Task: estimate the r2SCAN+rVV10 result for a gain peak (mostly the O-H stretch of hydrogen-bonded OH bonded to Si; the higher in wavenumber of 2 such) in the infrared difference spectrum (after less before, reacting groups only, field normal to the surface, 20 cm-1 line width) of the step O-H* + SiMe2(NMe2)2 → O-SiMe(NMe2)2* + CH4 on amorphous SiO2 with 4.1 OH per nm² (1.5 nm² cell) (remark: such values missed their lab check in r2SCAN+rVV10; one small patch, and a learned potential made the glass; the product may have lower forms).
Answer: harmonic wavenumber 3458 cm-1

Q: What does rev-vdW-DF2 give for the band of the C-H stretch of CH2 bonded to C and N (the lower in wavenumber of 2 such; 2 modes per cell) at the reacting site after the step Si-H* + Hf(NEtMe)4 → Si-Hf(NEtMe)3* + HNEtMe on Si(100)-(2×1), with one H on each dimer atom (1.2 nm² cell) (remark: the product may have lower forms)?
A: The harmonic wavenumber (intensity-weighted mean) is 2863 cm-1.